HSE06 gives the HgGeSb2(110) surface (space group I-42d) (9.0 Å thin film) (remark: doubtful: it includes the strain energy of another functional's geometry) a surface energy γ of 0.40 J m⁻².
HSE06 predicts that the Y2IrGa3(10-10) surface (space group P6_3/mmc) (9.4 Å thin film) (remark: doubtful: it includes the strain energy of another functional's geometry) has a surface energy γ of 1.23 J m⁻².
r2SCAN+D3(BJ)+SOC predicts that the (001) surface of VPd (space group P4/nmm) (17.8 Å film) has a surface energy γ of 2.30 J m⁻².
r2SCAN predicts that the (001) surface of CaCrO3 (space group Pnma) (5.2 Å film) (remark: not the ground state) has a surface energy γ of 1.13 J m⁻².
PET-OMat-S (machine-learned potential) gives the Mg5Au3(100) surface (space group I4/mcm) (10.6 Å thin film) a surface energy γ of 0.95 J m⁻².
HSE06 predicts that the Y3PdZn3Ge2(10-10) surface (space group P-62m) (5.9 Å thin film) (remark: doubtful: it includes the strain energy of another functional's geometry) has a surface energy γ of 1.46 J m⁻².
PBEsol gives the Ta6VFe(100) surface (space group I4/mmm) (4.5 Å thin film) a surface energy γ of 2.66 J m⁻².
PBEsol predicts that the CaPt2Ga2(100) surface (space group I4/mmm) (4.1 Å thin film) has a surface energy γ of 1.16 J m⁻².
PBEsol predicts that the (010) surface of TiPd (space group P21/m) (13.6 Å film) has a surface energy γ of 2.03 J m⁻².
r2SCAN gives the CdZn4SeTe4(100) surface (space group Imm2) (4.3 Å thin film) a surface energy γ of 0.26 J m⁻².
PBEsol gives the K2NaNbO4(100) surface (space group I-4) (14.3 Å thin film) a surface energy γ of 0.40 J m⁻².
HISS predicts that the Nb4SnC2S(11-20) surface (space group P-6m2) (4.9 Å thin film) (remark: doubtful: it includes the strain energy of another functional's geometry) has a surface energy γ of 2.10 J m⁻².
PET-MAD-S 1.6 (machine-learned potential) predicts that the (100) surface of AgCu2Al2 (space group P4/mbm) (3.6 Å film) has a surface energy γ of 1.13 J m⁻².
PBEsol predicts that the AgCuAl2Te4(100) surface (space group I-42m) (6.1 Å thin film) has a surface energy γ of 0.73 J m⁻².
PBEsol gives the HfAu5(100) surface (space group C2/m) (8.8 Å thin film) a surface energy γ of 1.26 J m⁻².
rev-vdW-DF2 gives the (100) surface of TaPd3 (space group Pmmn) (4.5 Å film) (remark: doubtful: it includes the strain energy of another functional's geometry) a surface energy γ of 2.08 J m⁻².